[r²SCAN+rVV10 with HSE06 band edges] cubic Si (110) covered by orthorhombic La₂TiO₅ (100), fit 4: Ev(La₂TiO₅) - Ev(Si) = -3.73 eV, Ec(La₂TiO₅) - Ec(Si) = 0.245 eV
[r²SCAN+rVV10 with HSE06 band edges] tetragonal MnF₂ (100) covered by orthorhombic CaSc₂O₄ (001): Ev(CaSc₂O₄) - Ev(MnF₂) = -0.162 eV, Ec(CaSc₂O₄) - Ec(MnF₂) = 0.217 eV
[r²SCAN+rVV10 with HSE06 band edges] cubic GaAs (100) covered by orthorhombic PbZrO₃ (001), fit 2: Ev(PbZrO₃) - Ev(GaAs) = -1.98 eV, Ec(PbZrO₃) - Ec(GaAs) = 0.251 eV
[r²SCAN+rVV10 with HSE06 band edges] cubic ScPtSb (110) covered by cubic CdTe (110): Ev(CdTe) - Ev(ScPtSb) = -1.54 eV, Ec(CdTe) - Ec(ScPtSb) = -1.03 eV